First-principles data

hafnium tungsten oxide (HfWO4) (space group No. 7) / DFT-PBE / volume per atom: 11.7 Å³/atom